Computed values

Task: estimate the r²SCAN+U result for CeBi₈Fe₇(BO₃)₁₆ in P1̄.
Answer: atomic volume 11.1 A^3/atom